Calculated properties

H1 Ta1 Te2 (space group No. 160), neutral H vacancy defect, relative to the pure elements, supercell of 28 atoms; PET-OMat-S+D3(BJ) (machine-learned potential); defect formation enthalpy ΔH$_{f}$ 0.55 eV
Al1 Ba1 Pd1 Sr1 (space group No. 160), neutral antisite Al on the Pd sublattice, relative to the pure elements, supercell of 28 atoms; SevenNet-0 (machine-learned potential); defect formation enthalpy ΔH$_{f}$ 0.97 eV
Sn1 Yb2 (space group No. 194), neutral Xe in an interstitial position, 36-atom cell, Sn-rich growth conditions; SCAN (remark: doubtful: it includes the strain energy of another functional's geometry); defect formation enthalpy ΔH$_{f}$ 4.38 eV
Ag2 Co1 Cu1 Sn4 (space group No. 10), neutral antisite Co on the Sn sublattice (6-fold site), relative to the pure elements, supercell of 32 atoms; DFT (PBEsol); defect formation enthalpy ΔH$_{f}$ 2.14 eV
ordered MnClBr$_{0.5}$I$_{0.5}$ (space group No. 8), neutral I vacancy defect, relative to the pure elements, supercell of 24 atoms; hybrid DFT (HSE06) (remark: doubtful: it includes the strain energy of another functional's geometry); defect formation enthalpy ΔH$_{f}$ 2.94 eV
Al2 C4 Ta5 W1 (space group No. 164), neutral Ta vacancy defect (site 3 of 3), relative to the pure elements, supercell of 48 atoms; MACE-MPA-0 (machine-learned potential); defect formation enthalpy ΔH$_{f}$ 4.31 eV
Al3 Mo4 (space group No. 139), neutral Al vacancy defect (next to 4 Al and 10 Mo), 35-atom cell, Al-rich growth conditions; PET-MAD-S 1.6 (machine-learned potential); defect formation enthalpy ΔH$_{f}$ 3.34 eV
S1 Se5 Sn2 Ta1 (space group No. 156), neutral Se vacancy defect (site 4 of 5), relative to the pure elements, supercell of 36 atoms; optB88-vdW; defect formation enthalpy ΔH$_{f}$ 1.03 eV
ordered W$_{0.75}$Mo$_{0.25}$S$_{1.5}$Te$_{0.5}$ (space group No. 156), neutral Te vacancy defect (next to 3 W), relative to the pure elements, supercell of 36 atoms; r²SCAN+D3(BJ); defect formation enthalpy ΔH$_{f}$ 1.47 eV
B3 Rh1 W3 (space group No. 63), neutral B interstitial, relative to the pure elements, supercell of 42 atoms; r²SCAN+SOC (remark: doubtful: it includes the strain energy of another functional's geometry); defect formation enthalpy ΔH$_{f}$ 3.40 eV
Pt2SSe (space group P-4m2), neutral Pt vacancy, 32-atom cell, from the pure elements; vdW-DF-cx (remark: doubtful: it includes the strain energy of another functional's geometry); defect formation enthalpy ΔH$_{f}$ 1.53 eV
Al2 Co1 Rh1 (space group No. 225), neutral antisite Rh on the Co sublattice, relative to the pure elements, supercell of 32 atoms; hybrid DFT (HSE06) (remark: doubtful: it includes the strain energy of another functional's geometry); defect formation enthalpy ΔH$_{f}$ -1.88 eV